First-principles data

Within EV93, Zn6S2Te3Se (Cm) is found to have an electron effective mass of 0.19 electron masses.

Within r2SCAN+D4, Ca2Zn2SeTe3 (Cm) is found to have an electron effective mass of 0.27 electron masses.